LDA run on Cd6HgS5Se2 (#160), neutral S monovacancy (site 2 of 5), 42-atom cell, from the pure elements (remark: doubtful: it includes the strain energy of another functional's geometry) finished: defect formation energy = 3.2 eV
r2SCAN+SOC run on Mg5AuZn2 (Fmmm), neutral Au interstitial, 32-atom cell, from the pure elements (remark: doubtful: it includes the strain energy of another functional's geometry) finished: defect formation energy = 0.0 eV
r2SCAN+SOC run on intermetallic BaPt2Ga2 (#129), neutral Pt monovacancy (5-fold site), 30-atom cell, from the pure elements (remark: doubtful: it includes the strain energy of another functional's geometry) finished: defect formation energy = 1.9 eV
SevenNet-l3i5 (machine-learned potential) run on BiRu2AlO6 (bismuth ruthenium aluminum oxide) (#146), neutral Al monovacancy, 40-atom cell, from the pure elements finished: defect formation energy = 5.1 eV
BEEF-vdW run on intermetallic FeZn2Al6 (#189), neutral Zn monovacancy, 27-atom cell, from the pure elements finished: defect formation energy = 1.1 eV
AM05 run on Ca2RuPt3Si4 (calcium ruthenium platinum silicide) (#115), neutral Ru-on-Pt antisite (5-fold site), 30-atom cell, from the pure elements (remark: doubtful: it includes the strain energy of another functional's geometry) finished: defect formation energy = 1.3 eV
HSE06 run on Ba7Bi3O2 (I4/mmm), neutral N interstitial, 24-atom cell, from the pure elements (remark: doubtful: it includes the strain energy of another functional's geometry) finished: defect formation energy = 0.2 eV
PBEsol run on V2ZnN (vanadium zinc nitride) (#166), neutral Zn monovacancy, 28-atom cell, from the pure elements finished: defect formation energy = 2.1 eV